Computed values

Compound & Case & Method & Remark & Average Mo–O bond length between deposited atoms and the substrate [Å] & Average Mo–Si bond length between deposited atoms and the substrate [Å] \\
\hline
bcc Mo(100) under a thin melt-quenched SiO2 layer deposited with about 4 extra O atoms per nm² & layer of 43 atoms per nm², mean of 2 samples, 159 Å² surface cell & r2SCAN & a learned potential made the layer; the bare face reconstructs in this cell & 2.13 & 2.71 \\